Simulation summary

compound & symmetry & functional & result \\
\hline
tetragonal GdIr$_4$B$_4$ & P4$_2$/n, #86 & DFT (r2SCAN) & unsigned on-site spin magnetic moment (Gd, w/ SOC) 6.98 μB \\
TlPu(SO4)2 & C2/m & DFT (r2SCAN) & unsigned on-site spin magnetic moment (Pu, w/ SOC) 4.34 μB; total spin moment (SOC included) 4.87 μB per formula unit \\
orthorhombic TlAuUSe$_3$ & Cmcm, #63 & r2SCAN+rVV10 & unsigned on-site spin magnetic moment (U, w/ SOC) 1.88 μB; total spin moment (SOC included) 1.91 μB per formula unit \\
monoclinic KTl$_3$Np$_2$Te$_6$ & C2/m, #12 & r2SCAN+rVV10 & unsigned on-site spin magnetic moment (Np, w/ SOC) 3.47 μB \\